GGA-PBEsol gives hcp Ti (10-12)[1-210] symmetric tilt grain boundary containing Cd (one solute atom per 0.81 nm²) (remark: the same calculation in r2SCAN missed its lab check) an E_seg at the most favorable segregation site, relative to a substitutional site in bulk Ti (negative if bound) of -0.13 eV.